| crystal | symmetry | case | functional | remark | result |
|---|---|---|---|---|---|
| bare cubic TaN(100), distorted | - | C atom (bonded to H, 2 C and Mg, and to Ta of the surface; C-C 1.42 to 1.43 Å, C-Mg 2.38 Å, C-surface Ta 2.81 Å) of intact adsorbed MgCp2, coverage 0.65 per nm² | r2SCAN+rVV10 | the thin slab distorts; the surface is metastable, as it has a lower form; partly dissociated, with a bond stretched by over 18% | C–H bond length 1.09 Å; height h above the top non-H atom of the adsorbate-free slab 2.1 Å |
| 4-layer stack of MoSi2N4 in AbBcBbA BcCaCcB CaAbAaC BcCaCcB stacking | - | stacking notation starts at the bottom, capitals mark anions | HSE06 on r2SCAN+rVV10 geometries | not checked against measurements | change in average atomic-site electrostatic potential from layer 1 to layer 2 (numbered from the bottom up) 128.8 mV; change in average atomic-site electrostatic potential from layer 2 to layer 3 (numbered from the bottom up) 125.0 mV; change in average atomic-site electrostatic potential from layer 3 to layer 4 (numbered from the bottom up) -125.6 mV |
| non-crystalline ZrO2 layer over a non-crystalline Al2O3 underlayer | - | O vacancy (charge +1; spin moment 1 μB; 0.5 Å into the amorphous Al2O3 from the interface; nearest its centre are Al at 1.8 Å, Zr at 2.0 Å and O at 2.1 Å) in a stack | PBEsol on HSE06 geometries | atoms' shifts narrowly missed their lab check; one small model of the interface | defect-induced initial-state Al 2p core-level shift for one atom 1.8 Å from the defect center 0.14 eV; defect-induced initial-state Zr 3d core-level shift for one atom 2.0 Å from the defect center 0.20 eV; defect-induced initial-state O 1s core-level shift for one atom 2.1 Å from the defect center 0.25 eV; defect-induced initial-state O 1s core-level shift for one atom 2.4 Å from the defect center 0.20 eV; defect-induced initial-state Al 2p core-level shift for one atom 2.5 Å from the defect center -0.32 eV; defect-induced initial-state O 1s core-level shift for one atom 2.6 Å from the defect center 0.30 eV |
| amorphous In-Ga-Zn-O (In:Ga:Zn = 5:1:3) | - | O atom (bonded to 3 In and 1 Zn; to 2 In and 1 Zn without the defect; 2.75 Å from the defect) at an O vacancy with one H 3.7 Å away (charge +1; as H on metal; the missing O was bonded to 3 In and 1 Zn; the metals nearest to the vacant site are Zn at 1.6 Å, In at 2.1 Å, In at 2.6 Å, Zn at 3.0 Å and In at 3.0 Å) | LAK on r2SCAN geometries | such values missed their lab check; a learned potential made the glass | ¹⁷O quadrupole coupling constant (C_Q) -2.09 MHz |
| reaction Pt(CH2)(CH3)2(Cp)* → Pt(CH3)2(Cp)* + CH2* on Pt(111) | - | - | r2SCAN+rVV10//rev-vdW-DF2 | this method puts whole depositions too far uphill; an adsorbate's ring lies on the surface, and has nearly left its metal | reaction energy at infinite separation of the adsorbed species -0.60 eV |
| short-circuited TiN(111)/Pca2_1-Hf0.5Zr0.5O2(001)/TiN(111) heterostructure with each electrode terminated by its Ti plane | - | 8 cation planes thick, ordered alloy, rock-salt TiN strained to fit the film, abrupt single-domain model, polarization counted from cubic fluorite, polarized from bottom to top, with one O moved from the film's outermost layer into the electrode at the top interface, one per 79 Å², neutral cell | r2SCAN+rVV10 | not checked against measurements; an electrode reconstructed; the defect may be spread over several sites; the film became distorted at an interface | net electrons gained by the bottom electrode's host atoms from the defect (QTAIM) 0.04; number of electrons accepted from the defect by the atoms of the top electrode itself, from Bader charge analysis -0.56; Bader charge, displaced O atom -1.45 e; depth of the relocated O measured from the electrode's first metal plane into the electrode 1.06 Å |
| monoclinic HfO2 | P21/c | vacancy of Hf next to a vacancy of O, on the O site with 3 Hf neighbours at a mean 2.08 Å, net spin 0 μB at charge -2 and 1 μB at charge -3, in a metastable form at charge -3 | HISS | such values missed their lab check | Franck–Condon energy EFC in final charge state -2, from the ground-state geometry of initial charge state -3 1.56 eV; Huang-Rhys parameter for charge state -2, from the relaxed geometry of charge state -3 52; ħΩ (charge -2, -2/-3 configuration coordinate) 27 meV; ħΩ (charge -3, -2/-3 configuration coordinate) 27 meV |
| reaction Ni(acac)2* + H* → Ni(acac)* + Hacac* on Ni/Si-terminated NiSi(010) (axes b < a < c) | - | Hacac: acetylacetone (enol), acac: acetylacetonate | harmonic transition-state theory on optB88-vdW//rev-vdW-DF2 | the same calculation in rev-vdW-DF2 missed its lab check on barriers; the surface itself rearranges; a lower minimum lies just before the saddle; only an estimate, as no saddle converged | 200 °C forward rate constant per site at unit coverages, log10(k/s⁻¹) 0.3; 300 °C forward rate constant per site at unit coverages, log10(k/s⁻¹) 2.5; 400 °C forward rate constant per site at unit coverages, log10(k/s⁻¹) 4.0 |
| a shorted capacitor of polar (Pca21) ZrO2 (001) between Ti-ended TiN(111) electrodes | - | 8 cation planes thick, rock-salt TiN strained to fit the film, abrupt single-domain model, polarization counted from cubic fluorite, with 1/2 N added for each outermost cation at its top interface | LDA on r2SCAN+rVV10 geometries | not checked against measurements | energy difference between the two polarisation directions (upward minus downward) -0.25 J/m^2 |
| Ni(CH2CCH2) adsorbed at 8.6 SiCl nm⁻² precoverage on the Ni-terminated δ-Ni2Si(100) surface (axes b<a<c) | - | simulation cell of 1.05 nm² in the surface plane | rev-vdW-DF2 | this method missed its lab check on clean surfaces; the layer has a lower arrangement that the search missed; it binds differently on the clean surface | E_ads − E_ads(clean surface), positive if weaker 2.52 eV |
| Mo3Si | #223 | substitutional Mn impurity at the Mo site (Mn_Mo) | PBEsol on r2SCAN geometries | - | Mn magnetic moment 0.43 μ_B |
| zero-bias MIM junction of FE Hf0.5Zr0.5O2(111) (Pca2_1) with Ru(0001) on both sides | - | 6 cation planes thick, ordered alloy, hcp Ru strained to fit the film, abrupt single-domain model, polarization counted from cubic fluorite, with Sn in place of all the outermost cations at its top interface, polarized toward the top interface | RPBE on r2SCAN+rVV10 geometries | not checked against measurements | Φn(top interface) − Φn(stoichiometric top interface) 0.15 eV |
| N2 dissociation (N2* → 2 N*) on Ir(111) with 7.8 preadsorbed NH per nm² | - | simulation cell of 1.03 nm² in the surface plane | r2SCAN+rVV10//rev-vdW-DF2 | the same calculation in rev-vdW-DF2 missed its lab check on clean surfaces' barriers; the layer rearranges into a higher form than its reference, and a lower one may exist; the layer has a lower arrangement that the search missed | forward activation barrier from the adsorbed reactant 3.66 eV |
| an α-In2Se3-type monolayer of Al2S2Se (S-Al-S-Al-Se from the bottom) | - | the polar form is the one with its fourfold metal below, in the reversed form with its fourfold metal above, on the polar form's lattice | r2SCAN | not checked against measurements | VBM relative to the vacuum level above -5.462 eV; conduction band minimum relative to the top vacuum level -2.628 eV |
| WSi2 | - | [3-31]-oriented step edge on the (110) face, C11b-type, bulk-terminated one-layer-high step, vicinal (5 4 -3), terrace width 10.2 Å, mean over 8-fold-coordinated Si (cutoff 3.13 Å) | PBEsol | - | atomic shift from the bulk-truncated position perpendicular to the vicinal plane (positive toward the vacuum) 0.02 Å; mean bond strain with respect to the bulk crystal -0.1 % |
| additional Ag atom in F-doped silica glass (SiOF) with 7% F | - | q = 0, average of the lowest-energy sites of the cells | DD-PBE0 on r2SCAN geometries | not checked against measurements; the glass is a bond-switching model | insertion energy relative to an isolated Ag atom 0.16 eV |
| alpha-cristobalite SiO2 (101) surface carrying 4.9 × 10¹⁴ single silanols/cm² | - | band of the O-H stretch of weakly hydrogen-bonded OH bonded to Si (2 modes per cell) at the reacting site before the step B-O-H* + HfCl4 → B-O-HfCl3* + HCl (earlier: BCl3 binds at O-H and loses Cl as HCl, then H2O replaces the grafted group's Cl with OH, releasing HCl (twice)), lateral cell size 1.6 nm² | r2SCAN+rVV10 | such values missed their lab check in r2SCAN+rVV10 | intensity-weighted centroid of the harmonic frequencies 3749 1/cm; harmonic band position after H → D exchange 2731 1/cm |
| a-Si:H with C_H = 10 at.% (simulation cell: H12Si108) | - | reaction Si-Si + HBr → Si-Br + H-Si of one molecule with one Si-Si bond, at one 2.43 Å bond picked for a low product, with the attacked Si bonded to 4 Si, and the leaving Si to 4 Si at angles of 62°, 91° and 119° to the bond, before the molecule comes | r2SCAN+rVV10 | a learned potential made the glass | atoms-in-molecules (AIM) charge on the Si undergoing attack -0.12 e; atoms-in-molecules (AIM) net charge of the leaving silicon -0.11 e |
| β-Si3N4(0001) with 6.0 NH2/nm² and 6.0 NH/nm² | - | band of the bend of NH bonded to Hf and Si (one mode per cell) at the reacting site after the step N-H* + N-HfCl3* → (N)2HfCl2* + HCl (earlier: HfCl4 binds at N-H and loses Cl as HCl), lateral cell size 1.5 nm² | rev-vdW-DF2 | not checked against measurements; the product may have lower forms | IIR per cell (E ⊥ surface) 19 km/mol |
| MgF2 (110) | - | reaction Mg* + 2 F* + THF(g) → Mg vacancy + MgF2(THF)(g) at a top Mg atom (originally bonded to 5 F), lateral cell area of 1.58 nm² | ωB97M-V//r2SCAN+rVV10 | not checked against measurements | total reaction energy per atom removed 4.66 eV |
| zinc-blende ZnS | #216 | substitutional Ni impurity at the Zn site (Ni_Zn), chemical potentials referenced to the elemental phases | HSE06 | a hybrid suits this metal reservoir poorly; not checked against measurements | formation energy (EF = Eg/2) 0.77 eV; favoured charge state with the Fermi energy at the middle of the band gap 0.00 e; energy of formation for net charge 0 with the electron chemical potential at the VBM 0.77 eV; energy of formation for net charge -1 with the electron chemical potential at the VBM 3.06 eV |
| Ti-doped polar orthorhombic Hf0.25Zr0.75O2 (Pca2₁) with Ti on 6.25% of cation sites | - | zero stress, one Zr23Hf7Ti2O64 SQS supercell, coherent switching path through the t-phase | r2SCAN+rVV10 | not checked against measurements | polarization switching barrier 45.6 meV per formula unit; energy of the switched state referenced to the as-built state, dopants staying on the same sites 2.5 meV per formula unit; c-axis spontaneous polarization, half the polarization change on switching 53.2 μC cm⁻² |
| Si(110) with adsorbed H covering the rest of the surface | - | loss peak (mostly the Si-H stretch of SiH bonded to three Si) in the infrared difference spectrum (after less before, reacting groups only, field normal to the surface, 20 cm-1 line width) of the step SiH2Cl2(g) → SiH2Cl* + Cl* (at two bonded surface atoms (bare Si and bare Ge)), lateral cell size 1.3 nm² | r2SCAN+rVV10 | the product may have lower forms | wave number (harmonic) 2140 1/cm |
| Si–N bond cleavage by HF at SiF2-NH in the SiF2NH(SiH2NH)3 ring (silicon nitride cluster model) in aqueous solution | - | extra explicit waters: 3, etchant: 1 M, mechanism: associative | LC-ωPBE-D3(BJ)/SMD//B3LYP-D4 | this method missed its lab check; ωB97M-V's Si-N barriers are far below those from measured etch rates | Gibbs energy of activation at 25 °C taken as the largest increase from the reactants or any preceding minimum 39.5 kJ/mol; log10 of the Eyring rate constant per bond (s⁻¹) at 25 °C and 1 M etchant 5.9 |